DFT results

| Compound | Space group | Theory | Remark | Mixing energy relative to Sb₄SeTe₅ and Bi₄SeTe₅ in the P2/m structure [meV/atom] |
|---|---|---|---|---|
| Bi₂Sb₂SeTe₅ | P2/m, monoclinic | B3LYP | doubtful: it includes the strain energy of another functional's geometry | 4.811 |